Simulation summary

formula & symmetry & method & pressure derivative of the highest mode frequency [cm-1/GPa] & Grüneisen parameter of the highest-frequency mode & minimum phonon Gruneisen parameter with a low-frequency cutoff of 50 cm-1 & elastic bulk modulus [GPa] \\
\hline
MgCdO2 & R-3m & r²SCAN & 4.4 & 1.30 & 1.3 & 154 \\
Sc$_{3}$SbTe$_{2}$ & Immm & r2SCAN+rVV10 & 5.0 & 1.52 & -1.0 & 69 \\
cubic magnesium dioxide & - & r²SCAN & 3.9 & 0.61 & 0.11 & 143 \\
LaCoC$_{2}$ & Cc & r²SCAN & 3.2 & 0.37 & 0.37 & 156 \\